First-principles data

Task: estimate the HSE06 (partly with r2SCAN force constants) + T-matrix and Boltzmann transport result for an erbium atom occupying a silicon lattice site (Er_Si) in 4H-silicon carbide (P63mc) (polytype 4H, cubic (k) Si site, charge state -1, N_def = 1E20 cm^-3, direction-averaged, carrier scattering of phonons omitted) (remark: the same calculation in r2SCAN missed its lab check on dopants that give free carriers; the defect's scattering is probably a little low; from a small supercell, whose images affect the defect strongly).
Answer: lattice thermal conductivity at 300 K (free paths limited by boundaries to 20 nm) 26.1 W/(m K), lattice thermal conductivity at 300 K (free paths limited by boundaries to 100 nm) 55.6 W/(m K) and lattice thermal conductivity at 300 K (free paths limited by boundaries to 1000 nm) 84.2 W/(m K)

Q: What does HISS give for fluorine substituting for oxygen in amorphous indium gallium zinc oxide (In:Ga:Zn = 1:3:2) (O site, original bond lengths 1.84 Å (Ga), 1.89 Å (Zn), 2.16 Å (In)) (remark: a learned potential made the glass; not checked against measurements; one site in one model; may include the glass's own relaxation; the ion has left its site, so it's more like an interstitial near a neutral vacancy)?
A: The transition level below conduction band (+1/-1) is -0.13 eV.

Q: What does rev-vdW-DF2 give for the reaction CH2CHC* → CHCHC* + H* on Ni-terminated δ-Ni2Si(100) (axes b < a < c)?
A: The C-H distance in the transition state (breaking bond) is 1.84 Å, the magnitude of the transition state's imaginary frequency (rigid slab) is 685 cm-1, the net Bader charge on the adsorbate in the transition state is -1.26 e and the zero-point correction to the forward barrier is -0.15 eV.

Task: estimate the ωB97M-V//r2SCAN+rVV10 result for the reaction O-H* + O-Ti(OiPr)3* → (O)2Ti(OiPr)2* + iPrOH (later ligand exchange; following O-H* + Ti(OiPr)4 → O-Ti(OiPr)3* + iPrOH; the grafted Ti is bonded to one O and one OH of the surface) on a-InGaZnO4 with 6.9 OH/nm² (1.16 nm² surface cell) (remark: r2SCAN+rVV10 missed its lab check on barriers; a higher saddle may lie on the way; one patch of a glass that a learned potential made).
Answer: activation barrier 0.65 eV, reverse barrier (from the adsorbed products) 0.56 eV and overall barrier (largest rise from any state to a later one, desorption included) 1.05 eV

Q: What does rev-vdW-DF2//r2SCAN+rVV10 give for the ligand transfer F* + TiCl4 → Cl* + TiFCl3, which hands Cl to a top Al atom (originally bonded to 5 F) on 5-fold site of α-AlF3(01-12) (1.92 nm² surface cell) (remark: r2SCAN+rVV10 missed its lab check on barriers; a higher saddle may lie on the way; a lower path may exist; the saddle may be that of another motion)?
A: The activation barrier (from the adsorbed state) is 1.04 eV, the transition-state energy (relative to the separated reactants) is -0.19 eV and the reverse barrier (from the adsorbed products) is -0.01 eV.

Task: estimate the r2SCAN+rVV10 result for polar orthorhombic (Pca21) ZrO2 with Ga on 12.5% of the cation sites and compensating vacancies on 3.12% of the O sites ((111) film at +2% biaxial strain, one quasi-random Zr28Ga4O62 cell) (remark: the polar phase is strongly distorted).
Answer: volume per cation site 34.32 Å³, mean polar displacement of the anions from their fluorite sites 0.138 Å and mean in-plane stress (positive if tensile) 4.4 GPa

Q: What does rev-vdW-DF2 give for an ordered monolayer of the alcohol C4H10O (R-OH → RO* + H*, R = butyl, H* on a surface anion) on bare monoclinic WO3(001) substrate (surface density 1.84 molecules per nm², 1 in each cell) (remark: this kind of calculation missed its lab check; protons moved, so the layer isn't quite the equation's product)?
A: The monolayer thickness (from the uncoated surface's top atom to the molecules', not counting H) is 2.9 Å.

Task: estimate the CCSD(T)//ωB97X-D3(BJ) result for the gas-phase dissociation AlMe(OSiMe3) → AlMe + OSiMe3 (remark: not checked against measurements).
Answer: bond dissociation energy at 0 K 4.27 eV

Task: estimate the r2SCAN-D4//ωB97X-D3(BJ) result for the product-complex minimum on the gas-phase potential energy surface for MoO2Br2 + Si(OSiH3)3 → MoO2Br + SiBr(OSiH3)3 (doublet; second reactant: a molecular model of an E′ centre, which is a threefold Si with an unpaired electron; surface modeled: silica) (remark: not checked against measurements).
Answer: enthalpy at 298 K relative to the separated reactants -140.6 kJ/mol

Task: estimate the ωB97M-V//ωB97X-D3(BJ) result for the gas-phase dissociative electron attachment e⁻ + BH(OiPr) → BH⁻ + OiPr (remark: not checked against measurements).
Answer: thermochemical threshold energy at 0 K 4.95 eV

Task: estimate the GGA-PBEsol result for a nitrogen atom occupying an oxygen lattice site (N_O) in cubic magnesia (MgO) (Fm-3m) (zero net charge, N↑ − N↓ = 1).
Answer: distance from N to Mg (the 4 nearest Mg) 2.12 Å and distance from N to Mg (the 5th to 6th nearest Mg) 2.13 Å

Q: What does PBEsol on HSE06 geometries give for the model's 24 Zr atoms bonded to seven O in the orthorhombic Hf0.5Zr0.5O2 in a stack of orthorhombic Hf0.5Zr0.5O2(100) film on an amorphous SiO2 substrate (remark: atoms' shifts narrowly missed their lab check; one small model of the interface; the alloy is an ordered stand-in)?
A: The mean initial-state Zr 3d binding-energy shift (relative to the mean line inside the orthorhombic Hf0.5Zr0.5O2) is -0.06 eV, the lowest initial-state Zr 3d binding-energy shift (relative to the mean line inside the orthorhombic Hf0.5Zr0.5O2) is -0.74 eV and the highest initial-state Zr 3d binding-energy shift (relative to the mean line inside the orthorhombic Hf0.5Zr0.5O2) is 0.17 eV.

Q: What does GGA-PBEsol give for polar orthorhombic (Pca21) Hf0.5Zr0.5O2 with Ti on 6.25% of the cation sites ((001) film at +2% biaxial strain, one quasi-random Hf15Zr15Ti2O64 cell, lowest unconstrained path found for polarization reversal in 32 formula units) (remark: not checked against measurements; the path passes a structure below both polar states; its saddle is one of uniform reversal)?
A: The switching barrier is 4.5 meV per formula unit.

Q: What does HSE06 on r2SCAN+rVV10 geometries give for rock salt Al0.67Sc0.33N with In on 8.33% of the cation sites (stress-free, one quasi-random Al28Sc16In4N48 cell) (remark: not checked against measurements)?
A: The highest filled level relative to the wurtzite phase's (aligned at the anions) is 0.93 eV and the lowest empty level relative to the wurtzite phase's (aligned at the anions) is -0.64 eV.

Task: estimate the CCSD(T)//ωB97X-D3(BJ) result for the reaction Se(SH)(g) + e⁻ → Se(g) + SH⁺(g) + 2e⁻ (remark: not checked against measurements).
Answer: thermochemical threshold energy at 0 K 12.94 eV

Q: What does GGA-PBEsol give for the band of the antisymmetric deformation of CH3 bonded to C (mixed with the scissor of CH2 bonded to C and N; 6 modes per cell) at the reacting site after the step O-H* + Hf(NEtMe)4 → O-Hf(NEtMe)3* + HNEtMe on Ge(100)-(2×1), with one OH and one H on each dimer, and every OH on the same side of the row (1.3 nm² cell) (remark: not checked against measurements; the product may have lower forms; rough, from few k-points)?
A: The infrared intensity (per cell, summed over both in-plane directions) is 50 km/mol.